DFT results

LDA predicts that Bi2AsSe (space group R-3m) (remark: doubtful: it includes the strain energy of another functional's geometry) has an E_form of -0.06 eV atom⁻¹.
r²SCAN gives substitutional antimony on the silicon site (Sb_Si) in SnGe3Si2N8 (space group R-3m) (sublattice concentration 1/4) a unit-cell parameter a of 5.860 angstrom, a lattice parameter c of 14.70 angstrom, an avg. dopant–NN distance (4 neighbors) of 2.077 angstrom and a relative change in volume per atom of 5.513 %.
r²SCAN gives substitutional tantalum on the zirconium site (Ta_Zr) (site 1 of 2) in HfZr6In (space group P-6m2) (5.56% Ta substitution) a N(E) within ~0.4 eV of EF of 0.903 states/eV per atom.
r²SCAN predicts that substitutional tin on the arsenic site (Sn_As) in Sc3As2Se (space group C2/m) (sublattice concentration 1/10) has an energy of substitution of 2.31 eV.
r²SCAN gives the (110) surface of LiLuNiGe (space group F-43m) (8.7 Å thick film) a ⟨dNN⟩ of 2.521 angstrom, a film thickness measured between the outermost atomic centers of 9.738 angstrom and a smallest interatomic separation of 2.382 angstrom.
PBEsol predicts that PdAu4Ag4 (space group I4/mmm) has a lowest zone-center optical phonon frequency (negative if imaginary) of 80.06 1/cm.
HSE06 gives Mg substituting for Ti (site 2 of 2) in D024 TiPd3 (space group P63/mmc) (1 in 12) (remark: doubtful) an energy of substitution of -0.44 eV.
PBEsol predicts that the (10-10) surface of HfCrP (space group P-62m) (5.7 Å thick film) has a N(E) within ~0.2 eV of EF of 0.830 states/eV per atom, a near-EF spin polarization of -10.23 % and a maximum site-projected spin moment of 1.730 Bohr magnetons.
PBEsol predicts that the (100) surface of Ta2NbW2Mo4 (space group C2/m) (6.4 Å film) has a surface energy per unit area of 3.61 J/m^2.
PBEsol predicts that neutral tellurium on the sulfur site (Te_S) in a sheet of InGaSTe (36 atoms/cell) (remark: doubtful) has an EA of 4.27 eV.
SCAN+rVV10 predicts that a free-standing 2D crystal of InSiTe3 has an EA of 4.44 eV.
PBEsol predicts that a neutral strontium vacancy defect (Vac_Sr) in Sr2TiOsO6 (space group Fm-3m) (vs. pure elements, 40 atoms/cell) (remark: doubtful) has an E_form of 4.89 eV.
LDA predicts that the (010) surface of MnFe2Co3 (space group Cmmm) (8.0 Å film) has a work function φ of 4.98 eV.
r²SCAN predicts that substitutional arsenic on the sulfur site (As_S) (site 4 of 4) in RbIn5S8 (space group C2/m) (sublattice concentration 1/16) has a unit-cell parameter a of 19.30 angstrom, a unit-cell edge length b of 3.903 angstrom, a lattice parameter c of 9.269 angstrom, an avg. dopant–NN distance (3 neighbors) of 2.728 angstrom and a relative change in volume per atom of 0.983 %.
PBEsol predicts that La2Ir2Ni (space group Immm) has a lowest zone-center optical phonon frequency (negative if imaginary) of 62.80 1/cm.
PBEsol predicts that a neutral copper vacancy defect (Vac_Cu) (site 2 of 3) in YZr2Cu9 (space group R-3m) (36 atoms/cell) has a N(E) within ~0.4 eV of EF of 0.751 states/eV per atom.